First-principles data

When LaMn2GeSi in I4mm is calculated with SevenNet-0 (machine-learned potential), the shear modulus (Hill average) is 35.01 GPa, the Young's modulus (Hill average) is 93.49 GPa, the elastic constant C11 is 132.7 GPa, the elastic constant C12 is 88.19 GPa, the elastic constant C13 is 74.12 GPa and the elastic constant C33 is 118.1 GPa.
When Hf3IrAu2Al3 in P31m is calculated with HSE06, the density of states within about 0.4 eV of the Fermi level is 0.390 states/eV per atom.